Q: What does GGA-PBEsol give for halite-structure MgO with 1 Ti at Mg sites plus 1 Mg vacancy, 16 formula units per cell (lowest-energy arrangement among those sampled, no residual stress, space group I4/mmm, pseudocubic axes a ≤ b ≤ c, single domain, 0 K, constant-strain conditions) (remark: not checked against measurements; r2SCAN+rVV10 misses the rise in permittivity seen in real (Be,Mg)O films)?
A: The large-signal εr (E ∥ b, ±1 MV/cm) is 14.2, the field-induced polarization along b at 1 MV/cm is 1.17 μC cm⁻² and the stored energy density at 1 MV/cm along the b axis is 0.58 J/cm³.

Q: What does LDA give for the 8-formula-unit CaTiO3 perovskite supercell with 4 La substituted for Ca and 4 Sc for Ti (monodomain at 0 K and constant strain, one unstressed quasi-random configuration, SG P1, pseudocubic lattice parameters a ≤ b ≤ c) (remark: the same calculation in r2SCAN+rVV10 missed its lab check; the perovskite cell's tilts and polarity may come from its cation order; the cell is polar, so this may be a frozen ferroelectric's response; r2SCAN+rVV10 overestimates undoped CaTiO3's permittivity)?
A: The large-signal permittivity along c over ±1 MV/cm is 76.2, the P(1 MV/cm) − P(0) along c in the stiffer sense is 5.72 μC cm⁻², the stored energy density at 1 MV/cm along c (stiffer field polarity) is 2.41 J/cm³, the P_ind (1 MV/cm, c axis, softer polarity) is 7.60 μC cm⁻² and the Wst at 1 MV/cm (field along the softer of ±c) is 2.82 J/cm³.

Q: What does GGA-PBEsol give for Ruddlesden-Popper Sr5Ti4O13 with 1 K for Sr and 1 Ta for Ti in 2 formula units (lowest arrangement found, stress-free, space group C2, the ideal Ruddlesden-Popper cell's axes a ≤ b, single domain at 0 K and fixed strain) (remark: the same calculation in r2SCAN+rVV10 missed its lab check; the cell is polar, so this may be a frozen ferroelectric's response)?
A: The large-signal εr (E ∥ b, ±1 MV/cm) is 139, the field-induced polarization along b at 1 MV/cm is 12.25 μC cm⁻² and the stored energy density at 1 MV/cm along the b axis is 4.88 J/cm³.